Computed values

β-Si3N4(10-10) with 4.5 NH2 and 4.5 NH per nm², C atom (bonded to 3 H and Al; C-Al 1.98 Å) of intact adsorbed AlMe3, coverage 0.76 per nm²
functional: PBEsol ΔSCF on r²SCAN+rVV10 geometries
remark: not checked against measurements
C 1s core-level shift (CLS) referenced to C coordinated by 3 H and Al in the free AlMe3 molecule: -2.16 eV

Ru(0001) fully covered with fcc-site H, C atom (bonded to 2 H and 2 C) of intact adsorbed (3-aminopropyl)triethoxysilane, coverage 0.63 per nm²
functional: PBEsol ΔSCF on r²SCAN+rVV10 geometries
remark: not checked against measurements; at best metastable, as a reacted form is lower; the hole is probably overscreened in this small cell
core-level C 1s binding-energy shift (relative to C bonded to 2 H and 2 C in gaseous APTES, after adding the adsorbate-free surface's work function): 0.07 eV